Computed values

compound & space group & theory & result \\
\hline
Ho₂RuB₆ & Pbam & r²SCAN & atomic volume 10.5 Å3/atom \\
NbMo₃B₄ & Amm2 & r²SCAN & mean Bader charge on niobium atoms 1.26 e; mean Bader charge on molybdenum atoms 0.68 e; mean Bader charge on boron atoms -0.82 e \\
Cu₃NbTe₃S & R3m & r²SCAN+rVV10 & electric field gradient V_zz at Cu -1.80 ×10²¹ V/m²; EFG asymmetry parameter η at the Cu site 0.13; Cu quadrupolar coupling constant C_Q (absolute value) 9.55 MHz; highest Cu NQR frequency 4.79 MHz; electric field gradient V_zz at Nb -1.78 ×10²¹ V/m²; EFG asymmetry parameter η at the Nb site 0.00 \\
Th(SO₄)(TeO₃) & P2₁/c & HSE06 & theoretical E_gap 5.90 eV \\
ScZnGa & P6̄m2 & r²SCAN & width of the energy range where the principal components of Re ε differ in sign 0.00 eV; average interband ε₂ between 800 and 2500 nm 21 \\
ordered Ba₀.₅Sr₀.₅Pd₅ & Pmmm & r²SCAN & Sr quadrupolar coupling constant C_Q (absolute value) 38.4 MHz; highest Sr NQR frequency 6.40 MHz \\
Rh₂CuSb & I4/mmm & r²SCAN & Rh 4d projected DOS at the Fermi level (states/eV per Rh atom) 0.40; Cu 3d projected DOS at the Fermi level (states/eV per Cu atom) 0.12; Sb 5s projected DOS at the Fermi level (states/eV per Sb atom) 0.030; Sb 5p projected DOS at the Fermi level (states/eV per Sb atom) 0.19 \\
C₄H₁₄Na₂O₉S₄ & Pc & r²SCAN+rVV10 & ratio of bulk modulus to shear modulus 2.14; P-wave velocity V_P 4.28 km s⁻¹; transverse sound velocity 2.30 km s⁻¹; average speed of sound 2.57 km s⁻¹; Θ_D 353 K; κ_min 1.1 W/(m·K) \\